DD-PBE0 on HSE06 geometries run on diamond (C), substitutional palladium dopant, charge -2, spin 1, about C3v symmetry, nucleus: C with 4 C at 1.54 to 1.57 Å, 2.91 Å from the atom with the most spin, mean of 6 alike finished: isotropic HFCC for ¹³C = 6.25 MHz, axial component b of the carbon-13 hyperfine tensor (A∥ = a + 2b) = 0.60 MHz, integrated spin magnetization in the atom's Voronoi volume = 0.012 electrons
DFT-HSE06 run on 3C-SiC, hydrogen–carbon defect pair (H_i–C_Si), 3C polytype, charge 0, spin 1/2, about C3v symmetry, nucleus: C with 4 Si at 1.88 to 1.89 Å, 4.37 Å from the atom with the most spin, mean of 3 alike finished: isotropic HFCC for ¹³C = 22.8 MHz, axial component b of the carbon-13 hyperfine tensor (A∥ = a + 2b) = 1.19 MHz, integrated spin magnetization in the atom's Voronoi volume = 0.014 electrons, l = 0 projected spin population in the atom's PAW sphere = 0.003 electrons, atomic p spin population ρp (PAW sphere) = 0.006 electrons